First-principles data

Within DFT-PBEsol, a (110) slab of Na2LiCoH6 (thickness of about 7 Å, with substitution of the outermost H by Cl) is found to have a height difference Δz between the highest and lowest atoms of 8.644 angstrom and a nearest-neighbour separation between a substitutional atom and the host film of 2.250 angstrom.
The (001) surface of LaBiO4 (C2/c) (10.3 Å film) was studied in DFT-r2SCAN, where its theoretical minimum direct band gap equals 1.180 eV.
orthorhombic Au3Ag4(010) surface (Immm) (10.2 Å thick film) was studied in DFT-HSE06, where its near-Fermi-level density of states (DOS, window half-width ≈ 0.2 eV) equals 0.236 states/eV per atom.
A 2D form of orthorhombic BiSbS2I2 (Pmn2_1) (thickness 1 layer) was studied in rev-vdW-DF2, where its cleaving energy equals 0.41 J m⁻².
monoclinic Ba6Sn3AlIn2 (Cm) was studied in PET-OMat-S (machine-learned potential), where its speed of sound (shear waves, polycrystal) equals 1.255 km/s and its elastic-constant Debye temperature T_D equals 116.6 K.
orthorhombic SrN6(010) surface (Fddd) (8.6 Å thick film) was studied in TPSS, where its ionization energy equals 5.54 eV.
Within DFT-HSE06, triclinic Pd9PtAl4 (P1) (dopants on nearby sites) is found to have a near-Fermi-level density of states (DOS, window half-width ≈ 0.4 eV) of 0.262 states/eV per atom.
Within DFT-r2SCAN, V substituting for Sn (6-fold site) in Pt2Sn3 (P63/mmc) (16.7% V) is found to have a near-Fermi-level density of states (DOS, window half-width ≈ 0.4 eV) of 0.489 states/eV per atom, a spin polarization ratio near the Fermi energy of 13.11 %, a net spin magnetisation per cell of 2.13 Bohr magnetons and a maximum atom-resolved spin moment of 2.371 Bohr magnetons.
Within DFT-PBEsol, a neutral Ag vacancy in LiAgGa2S4 (I-4) (32-atom cell) is found to have a theoretical largest energy gap near the Fermi level of 2.041 eV and a theoretical occupied-unoccupied gap of 0.000 eV.
Within DFT-PBEsol, RhGa4Al (I4/mcm) is found to have a near-Fermi-level density of states (DOS, window half-width ≈ 0.4 eV) of 0.355 states/eV per atom.
Within DFT-HSE06, substitutional Ga on the Pt site (Ga_Pt) (site 1 of 2) in a sheet of HfTiPt2Se8 (1 in every 4 substituted) is found to have a WF of 5.93 eV.
Sn substituting for Ge in La6SiGe2Se3 (P-1) (1 in 6) was studied in DFT-HSE06 (remark: doubtful: it includes the strain energy of another functional's geometry), where its substitution energy equals 0.50 eV.
Within DFT-HSE06, substitutional S on the O site (S_O) (next to 1 Cu and 2 Ta) in monoclinic CuTaO3 (C2/m) (S doping level: 4.17%) is found to have a lattice parameter a of 9.678 angstrom, a b-axis lattice constant of 8.525 angstrom, a length of lattice vector c of 6.995 angstrom, a mean dopant–neighbour distance over the 3 closest atoms of 2.362 angstrom and an atomic volume change ΔΩ/Ω_0 of 2.011 %.
Within DFT-HSE06, orthorhombic CsRb2MgBr5 (Immm) is found to have a theoretical largest energy gap near the Fermi level of 4.934 eV and a theoretical occupied-unoccupied gap of 4.934 eV.
A neutral Al vacancy (V_Al) (14-fold site) in tetragonal LuFe4Al8 (I4/mmm) (simulation box of 26 atoms) was studied in DFT-r2SCAN, where its mean outward relaxation of the nearest neighbours around the defect equals -0.012 angstrom and its largest displacement of a host atom equals 0.157 angstrom.
Within r2SCAN+rVV10, monoclinic PdNiSn4(010) surface (P2_1/c) (13.9 Å thick film) is found to have a WF of 4.31 eV.
tetragonal HfGeS (P4/nmm) was studied in DFT-HSE06, where its theoretical E_gap equals 0.00 eV.
monoclinic SnSe3(010) surface (P2_1/m) (8.2 Å thick film) was studied in DFT-HSE06, where its theoretical E_gap equals 0.00 eV.
Within ωB97X, substitutional Pt on the Al site (Pt_Al) (next to 1 C and 3 N) in rhombohedral Al6C3N2 (R-3m) (1 in every 24 substituted) (remark: doubtful) is found to have a theoretical largest energy gap near the Fermi level of 0.373 eV, a theoretical occupied-unoccupied gap of 0.000 eV, a net spin magnetisation per cell of 0.500 Bohr magnetons and a maximum atom-resolved spin moment of 0.291 Bohr magnetons.
The (110) surface of Fr3IrF6 (Fm-3m) (13.6 Å film) was studied in DFT-HSE06 (remark: doubtful: the cells may differ in a second way, such as a distortion that only some of them made, so their differences needn't come from the stated change), where its ionization energy equals 4.44 eV.
Within PET-OMat-S (machine-learned potential), the (001) surface of tetragonal vanadium(III) oxyfluoride (VOF) (P4_12_12) (12.1 Å thick film) is found to have a surface formation energy of 1.46 J m⁻².
Substitutional Cl on the I site (Cl_I) in a sheet of ZrS2I2 (1 in every 12 substituted) was studied in r2SCAN+D3(BJ), where its theoretical largest energy gap near the Fermi level equals 1.785 eV and its theoretical occupied-unoccupied gap equals 1.785 eV.
Within DFT-HSE06, Si substituting for Nb in NbB2 (P-3m1) (1 in 18) is found to have a near-Fermi-level density of states (DOS, window half-width ≈ 0.4 eV) of 0.275 states/eV per atom.
Within HSE12s, a 2D form of gamma′-gallium selenide (N = 2 layers) is found to have an electron affinity (EA) of 3.59 eV. Experimentally, GaSe (phase not stated) has an electron affinity of 3.35 eV.
Within BEEF-vdW, a neutral O vacancy (V_O) in orthorhombic BaP2O4H4 (Ccce) (44-atom simulation cell, with respect to the elemental phases) (remark: doubtful: it includes the strain energy of another functional's geometry) is found to have a formation enthalpy of 4.20 eV.
rhombohedral BiSbSeTe2 (R-3m) was studied in MACE-MPA-0+D3(BJ) (machine-learned potential), where its formation energy from the elements equals -0.27 eV atom⁻¹.
Substitutional Bi on the Hg site (Bi_Hg) in rhombohedral SrHgO2 (R-3m) (1 in every 7 substituted) was studied in DFT-PBEsol, where its substitution energy equals 0.28 eV.
Within PET-OMat-S (machine-learned potential), a neutral Si vacancy (V_Si) in cubic Ca3Ni4Si4 (I-43m) (33-atom simulation cell, with respect to the elemental phases) is found to have a formation enthalpy of 1.25 eV.
Within DFT (LDA), K at the Rb position in monoclinic AuRbCsP (P21/m) (sublattice concentration 1/8) (remark: doubtful: it includes the strain energy of another functional's geometry) is found to have a substitution energy of 0.00 eV.
Within DFT-PBEsol, monoclinic NiV2Se4(010) surface (C2/m) (5.0 Å thick film) is found to have a WF of 5.08 eV.
A neutral Xe interstitial in VS2N3Br2 (P-1) (32-atom cell, from the pure elements) was studied in HSE06+D3(BJ) (remark: doubtful: it includes the strain energy of another functional's geometry), where its formation enthalpy equals 1.27 eV.
Within optPBE-vdW, triclinic Pb2Sn2S3Te (P-1) (remark: doubtful: it includes the strain energy of another functional's geometry) is found to have a formation energy from the elements of -0.53 eV atom⁻¹.